Computed values

Within r2SCAN, Ba$_{3}$NaNbO$_{6}$ in R$\bar{3}$c, rhombohedral is found to have a self-trapped hole level depth of 1.91 eV and a self-trapping energy of the hole polaron of 0.695 eV.
The (001) surface of TiTaMo in I4mm (slab: large) was studied in r2SCAN, where its adsorption energy of H$_{2}$O calculated with the r²SCAN functional equals -0.78 eV, its adsorption energy of NH$_{3}$ calculated with the r²SCAN functional equals -1.01 eV and its H$_{2}$O adsorption energy minus NH$_{3}$ adsorption energy with the r2SCAN meta-GGA functional equals 0.236 eV.
Within r2SCAN+rVV10, Li2HgGeSe4 in I-42m, tetragonal is found to have a volume of 24 A^3/atom.
Within r2SCAN, a neutral Ru vacancy in Ge$_{7}$Ru$_{3}$ in Im$\bar{3}$m, cubic is found to have a total magnetic moment change ΔM upon vacancy formation of 0.00 Bohr magnetons.